Calculated properties

a free-standing (100) film of 6 cation layers cut from polar orthorhombic (Pca21) HfO2, polar axis c, 1×2 cell, bare, doped with 2 Nd for Hf and 1 O vacancy per 51 Å² cell, dopants in the outermost cation layer by LDA on r²SCAN+rVV10 geometries (remark: the same calculation in r2SCAN+rVV10 missed its lab check; the doped film is only metastable; includes a lasting rearrangement of the host; the doped film is only metastable with the dopants in the middle; includes a rearrangement of a face with the dopants in the middle) → E_seg, energy with the dopants at the segregated site minus that with them at the film center -1.209 eV per Nd